Calculated properties

r2SCAN+rVV10 gives Pnma Pt2Ge3(100) on F-43m TbNiSb(110) a shortest interatomic distance across the interface of 2.38 Å and an interface dipole barrier of 1.07 eV.

r2SCAN+rVV10 gives LaSe(100) (Fm-3m)/CdTe(100) (F-43m) a shortest interatomic distance across the interface of 3.19 Å and an interface dipole barrier of -1.14 eV.